## random fcc Al0.917Ge0.083 alloy with an intrinsic stacking fault on (111), segregation-free
r2SCAN results
remark: rough
expansion perpendicular to the fault plane: 0.10 Å

## O2_i molecule in a-In-Ga-Zn-O at an In:Ga:Zn atomic ratio of 4:2:3, mean over sites beside voids
HSE06 (relaxed in HSE06) results
remark: a learned potential made the glass; not checked against measurements, and a related check on crystals missed
(-/2-) level's depth below the conduction band minimum: 0.31 eV
(0/2-) level's depth below the conduction band minimum: 0.57 eV
(0/-) level's depth below the conduction band minimum: 0.81 eV

## aqueous oxidation of the Si-H bond of Si-H on the dimer of a nine-atom cage cut from Si(100) and capped with H (a cluster model of silicon) by peracetic acid, 3 extra explicit waters, c(etchant) = 1 mol/L, oxidation in one step
ωB97M-V/C-PCM//B3LYP-D4 results
remark: this method missed its lab check; B3LYP-D4 and ωB97M-V disagree, so the saddle may be misplaced; probably too high, as this functional overestimates saddles with a long O-O bond
Gibbs free energy barrier at 25 °C (largest rise from the reactants or any preceding minimum): 147.1 kJ/mol
lg(k/s⁻¹) per bond from Eyring theory at 25 °C and c(etchant) = 1 mol/L: -13.0

## SiOCH, modeled as methylated amorphous SiO2 with 2.8 Si-CH3 and 1.4 OH per nm², bis(ethylcyclopentadienyl)ruthenium adsorbed on a full inhibitor layer of acetic acid (bound by AcOH + OH* → C2H3O2* + H2O; 0.7 per nm²), simulation cell cross-section 1.45 nm²
rev-vdW-DF2//r²SCAN+rVV10 results
remark: not checked against measurements; one patch of a glass that a learned potential made; the slab may have a lower form
energy change on adsorption of the intact molecule (negative if bound): -0.62 eV

## NiCl2(10-14) with one added NiCl2 unit, reaction Ni(hfac)2* → Ni(hfac)2(g) at the added Ni atom (originally bonded to 4 Cl), 1.44 nm² cell
ωB97M-V//r²SCAN+rVV10 results
remark: not checked against measurements; a structure isn't fully relaxed; another spin state is close in energy; crowded by its periodic images
etch product desorption energy: 1.99 eV

## alpha-gallium nitride, lithium-for-gallium substitution, total spin moment of 2 μB in the 0 charge state and 1 μB in the -1 charge state
HISS results
remark: such values missed their lab check
PL FWHM (0 K, electron capture, initial charge 0): 0.48 eV

## pseudomorphic Pb on Mg(0001)
RPBE results
remark: the same calculation in r2SCAN+rVV10 missed its lab check on wetting; a layer relaxed to another structure in this method
energy per atom to add ML 2, referenced to strain-free bulk metal: 0.28 eV
energy per atom to add ML 3, referenced to strain-free bulk metal: 0.21 eV

## tantalum nitride (P-6m2, no. 187), WC structure, uniaxial tensile stress along [0001] superimposed on a constant 4 GPa hydrostatic pressure, stress and strain measured from the pressurized state
r2SCAN results
remark: past the first instability in r2SCAN
true axial stress σt under 17.5% tensile strain: 100.0 GPa
true axial stress σt under 20% tensile strain: 107.8 GPa
true axial stress σt under 22.5% tensile strain: 114.4 GPa
true axial stress σt under 25% tensile strain: 119.6 GPa
true axial stress σt under 27.5% tensile strain: 123.5 GPa
true axial stress σt under 30% tensile strain: 125.8 GPa

## CH3CO(ads) → CH2CO(ads) + H(ads) on the Rh(111) surface
optB88-vdW//rev-vdW-DF2 results
remark: not checked against measurements
surface reaction energy ΔE, each adsorbate in its own cell: 0.26 eV

## hydroxylated wurtzite ZnO(0001), with 5.6 bridging OH per nm², etch step *Zn + *OH + HCl(g) → *Zn-Cl + H2O(g) (HCl turning OH into H2O), 1.08 nm^2 surface supercell
r²SCAN+rVV10 results
remark: not checked against measurements; the polar slab has an unscreened field
overall reaction energy, separated reactants to separated products: -1.06 eV
best-site net reaction energy including product desorption, relative to the separated reactants: -1.19 eV
ΔE_rxn (separated reactants → adsorbed products, before desorption): -2.16 eV
product desorption energy: 1.10 eV

## CH2CH2I* on Ni(111)
r²SCAN+rVV10//rev-vdW-DF2 results
remark: the same calculation in rev-vdW-DF2 missed its lab check; some starts fell apart, so it may be short-lived
formation energy relative to CH4(g), HI(g) and H2(g): 1.46 eV

## amorphous InGaZnO4 (cooled at 270 K/ps), Zn atom (bonded to 4 O; 3.91 Å from the defect) at an O vacancy (charge +2; the missing O was bonded to 1 In and 2 Ga; nearest metals Ga at 1.6 Å, Ga at 2.1 Å, In at 2.3 Å, In at 3.3 Å and Zn at 3.6 Å)
r2SCAN results
remark: such values missed their lab check; a learned potential made the glass; includes a lasting rearrangement of the glass; the sign means little, as η is near 1
C_Q(⁶⁷Zn): 32.5 MHz
EFG asymmetry parameter η: 0.90

## rock-salt magnesium oxide, sodium-for-magnesium substitution, most favourable atomic arrangement for each defect charge
HSEsol results
remark: not checked against measurements
(0/-) level relative to the valence band maximum: 0.24 eV
∂(ε(0/-1) − E_VBM)/∂P: 1 meV/GPa
pressure coefficient of the (0/-1) transition level relative to the conduction band, as depth below the CBM: 62 meV/GPa

## the reaction COOH* → CO* + OH* on Mo/Si-terminated tetragonal MoSi2(110)
RPBE//rev-vdW-DF2 results
activation energy from the adsorbed reactant: 0.53 eV

## reaction MoO2(acac)2* + H* → MoO2(acac)* + Hacac* on Mo(110) precovered with 9.1 H per nm², 1.75 nm² cell, Hacac: acetylacetone (enol), acac: acetylacetonate
harmonic transition-state theory on rev-vdW-DF2 results
remark: this method missed its lab check on clean surfaces' barriers; the barrier may be too high, as the path starts above the reactants' lowest state; the barrier may be too low, as DFT didn't follow the whole path; a lower path may have been missed; DFT didn't follow the whole path; may be too fast, as any rise to the separated fragments isn't counted
base-10 logarithm of the per-site forward rate constant in s⁻¹ at 200 °C and unit coverages: -11.1
base-10 logarithm of the per-site forward rate constant in s⁻¹ at 300 °C and unit coverages: -7.0
base-10 logarithm of the per-site forward rate constant in s⁻¹ at 400 °C and unit coverages: -4.2

## gas-phase ion-pair formation e⁻ + HfCl2(NMe2) → HfCl2⁺ + NMe2⁻ + e⁻
B2GP-PLYP-D3(BJ)//ωB97X-D3(BJ) results
remark: not checked against measurements
thermodynamic threshold (T = 0 K): 11.22 eV